Simulation summary

We ran HSE06+D3(BJ) on Pt₂TaSSe₅ (P3m1) (+0.8% biaxial strain in the (0001) plane) and found that its calculated band gap is 0.0 eV.

When Al₃Pt₂La (P6/mmm) is calculated with HSE, the calculated band gap is 0.0 eV.